crystal	symmetry	case	functional	result
Zr3Pt2PdZn3	P31m	neutral N interstitial, 27-atom cell	WC	mean density of states in a window of roughly ±0.4 eV centred on EF 0.595 states/eV per atom
Ti2HfCN2	P-3m1	-	GGA-PBEsol	mean density of states in a window of roughly ±0.4 eV centred on EF 0.329 states/eV per atom; G_Hill 192.1 GPa; isotropic Young's modulus in the Voigt–Reuss–Hill (VRH) scheme 468.0 GPa; elastic stiffness constant C11 524.2 GPa; elastic stiffness constant C12 142.0 GPa; elastic stiffness constant C13 165.1 GPa
AuCu	Pmma	Pd substituting for Au, substitution level 1/16	HSE	mean density of states in a window of roughly ±0.4 eV centred on EF 0.215 states/eV per atom
RhPd₃As₈	R3̄	-	optB88-vdW	mean density of states in a window of roughly ±0.4 eV centred on EF 0.322 states/eV per atom
Pd7Sn	Fm-3m	Al substituting for Sn, 1 in 4	revTPSS	mean density of states in a window of roughly ±0.4 eV centred on EF 1.136 states/eV per atom
Ca₂PdCuP₂	P6̄m2	Mg substituting for Ca, substitution level 1/18	mBEEF	mean density of states in a window of roughly ±0.4 eV centred on EF 0.190 states/eV per atom
Nb6Mo5Ge	C2/m	-	r2SCAN+SOC	mean density of states in a window of roughly ±0.4 eV centred on EF 0.589 states/eV per atom
HfRuPtSi2	I-4m2	-	HSE	mean density of states in a window of roughly ±0.4 eV centred on EF 0.281 states/eV per atom